[r2SCAN] cubic Cu (No. 229): ε″ (interband, 3 eV) = 5.6, ε″ (interband, 5 eV) = 7.2
[r2SCAN] hexagonal Ca3NiAl3Si2 (No. 189): ε″ (interband, 0.5 eV) = 7.3, ε″ (interband, 0.75 eV) = 8.1, ε″ (interband, 1 eV) = 23, ε″ (interband, 1.25 eV) = 36, ε″ (interband, 1.5 eV) = 21, ε″ (interband, 2 eV) = 27
[r2SCAN] triclinic SrGa (No. 2): ε″ (interband, 3 eV) = 8.3, ε″ (interband, 5 eV) = 5.2
[r2SCAN] rhombohedral Y2Ru2Zn15 (No. 166): ε″ (interband, 0.5 eV) = 116, ε″ (interband, 0.75 eV) = 83, ε″ (interband, 1 eV) = 58, ε″ (interband, 1.25 eV) = 43, ε″ (interband, 1.5 eV) = 32, ε″ (interband, 2 eV) = 25
[r2SCAN] orthorhombic Ti2S (No. 62): ε″ (interband, 0.5 eV) = 65, ε″ (interband, 0.75 eV) = 58, ε″ (interband, 1 eV) = 42, ε″ (interband, 1.25 eV) = 37, ε″ (interband, 1.5 eV) = 32, ε″ (interband, 2 eV) = 23
[r2SCAN+rVV10] Ge3Te4 (C2/m): ε″ (interband, 3 eV) = 26, ε″ (interband, 5 eV) = 8.4
[r2SCAN] Fe3Pd4Cu (P4/mmm): ε″ (interband, 0.5 eV) = 42, ε″ (interband, 0.75 eV) = 28, ε″ (interband, 1 eV) = 25, ε″ (interband, 1.25 eV) = 25, ε″ (interband, 1.5 eV) = 25, ε″ (interband, 2 eV) = 23
[r2SCAN] tetragonal ordered Cu3Ge0.25Si0.75 (No. 123): ε″ (interband, 3 eV) = 6.7, ε″ (interband, 5 eV) = 8.0
[r2SCAN+rVV10] SrAu2Sb2 (P4/nmm): ε″ (interband, 0.5 eV) = 31, ε″ (interband, 0.75 eV) = 26, ε″ (interband, 1 eV) = 14, ε″ (interband, 1.25 eV) = 12, ε″ (interband, 1.5 eV) = 13, ε″ (interband, 2 eV) = 17
[r2SCAN] La6Mg23 (Fm-3m): ε″ (interband, 0.5 eV) = 76, ε″ (interband, 0.75 eV) = 77, ε″ (interband, 1 eV) = 51, ε″ (interband, 1.25 eV) = 46, ε″ (interband, 1.5 eV) = 37, ε″ (interband, 2 eV) = 17
[r2SCAN] orthorhombic YMoSi (No. 62): ε″ (interband, 0.5 eV) = 29, ε″ (interband, 0.75 eV) = 28, ε″ (interband, 1 eV) = 28, ε″ (interband, 1.25 eV) = 23, ε″ (interband, 1.5 eV) = 24, ε″ (interband, 2 eV) = 22
[r2SCAN] orthorhombic Nb14RuPt (No. 65): ε″ (interband, 0.5 eV) = 127, ε″ (interband, 0.75 eV) = 78, ε″ (interband, 1 eV) = 54, ε″ (interband, 1.25 eV) = 42, ε″ (interband, 1.5 eV) = 37, ε″ (interband, 2 eV) = 27